## RhBi in contact with SiGe (110)
DFT (r2SCAN) results
interfacial energy γ: -0.64 J/m2

## chromium diphosphide in contact with AlGaAs2 (001)
DFT (r2SCAN) results
interfacial energy γ: 1.27 J/m2

## RhIn in contact with silicon (110)
DFT (r2SCAN) results
interfacial energy γ: -0.17 J/m2

## AgZn in contact with zinc oxide (000-1)
DFT (r2SCAN) results
interfacial energy γ: 1.18 J/m2

## Hf3Rh5 in contact with zinc oxide (10-10)
DFT (r2SCAN) results
interfacial energy γ: -0.27 J/m2

## niobium monosulfide in contact with β-Ga2O3 (001)
DFT (r2SCAN) results
interfacial energy γ: -0.91 J/m2

## CoSi on AlAs(001)
DFT (r2SCAN) results
interfacial energy γ: 1.87 J/m2

## ScNiGa2 in contact with cadmium selenide (0001)
DFT (r2SCAN) results
interfacial energy γ: -0.10 J/m2

## Pt3Pb in contact with silicon (001)
DFT (r2SCAN) results
interfacial energy γ: -3.15 J/m2

## gadolinium diboride in contact with AlGaAs2 (001)
DFT (r2SCAN) results
interfacial energy γ: 0.00 J/m2

## PdCoO2 in contact with 4H-SiC (0001)
DFT (r2SCAN) results
interfacial energy γ: -2.87 J/m2

## IrSi on 6H-SiC(000-1)
DFT (r2SCAN) results
interfacial energy γ: 1.57 J/m2

## TiIr3 in contact with silicon (001)
DFT (r2SCAN) results
interfacial energy γ: -0.20 J/m2

## Nb3Ga2 in contact with silicon (110)
DFT (r2SCAN) results
interfacial energy γ: 0.61 J/m2

## Ni4B3 in contact with zinc sulfide (001)
DFT (r2SCAN) results
interfacial energy γ: 1.58 J/m2

## Rh on β-Ga2O3(001)
DFT (r2SCAN) results
interfacial energy γ: 2.33 J/m2